Computed values

At the r2SCAN+rVV10 level, the reaction O-H* + Ti(OEt)4 → O-Ti(OEt)3* + EtOH (first ligand exchange) on (101) surface of α-cristobalite SiO<sub>2</sub> with 4.9 Q³ silanols per nm² (simulation cell of area 1.63 nm²) shows a saddle-point distance R(H···O) of the bond formed in the reaction of 1.31 Å, a saddle-point distance R(Ti···O) of the bond formed in the reaction of 2.25 Å, a TS bond length of the scissile O-H bond of 1.13 Å, a TS bond length of the scissile Ti-O bond of 2.12 Å and a transition-state ν<sub>imag</sub> (lower bound) of 272 cm-1.